Interstitial Na in α-quartz SiO2 in P3221 (charge 0, spin 1/2, about C1 symmetry, nucleus: Na with 6 O at 2.18 to 2.42 Å, part of the defect, 2.71 Å from the atom with the most spin) was studied in hybrid DFT (HSE06) (remark: this charge is never the stable one; the isotropic part lacks core polarization), where its ²³Na HFC principal value Ai (smallest in magnitude) equals 6.89 MHz, its intermediate-magnitude principal value of the ²³Na hyperfine tensor equals 6.98 MHz and its principal ²³Na hyperfine coupling constant (largest in magnitude) equals 8.31 MHz.